According to GLLB-SC, a 2D sheet of Sn₃S₄Se₂ (+1.5% in-plane uniaxial strain perpendicular to the shortest lattice vector) has an electron band mass of 0.39 mₑ.
According to RPBE, Zr₂Ba₃S₄Te₃ (No. 107) (pressure: 6 GPa) has a mean density of states in a window of roughly ±0.4 eV centred on EF of 0.150 states/eV per atom.
According to r2SCAN, InSnAg₄ (No. 146) (pressure: 8 GPa) has a theoretical energy gap of 0.0 eV.
According to GW (G0W0 from PBE), half-Heusler HfCoBi (F-43m) has a theoretical energy gap of 1.0 eV.